First-principles data

When solid La(C5H4SiMe3)3 (C5H4SiMe3 has SMILES C[Si](C)(C)c1cc[cH-]c1) (molecular crystal of Pbca symmetry, primitive cell containing 8 formula units) is calculated with rev-vdW-DF2, the ρ is 1.386 g/cc, the min(a, b, c) is 8.327 Å, the second-largest lattice constant is 21.782 Å and the length of the longest crystallographic axis is 29.109 Å. When amorphous Rh50Ti50 (melt-quenched) is calculated with GGA-PBEsol (remark: a learned potential made the glass), the mass density is 8.34 g/cc.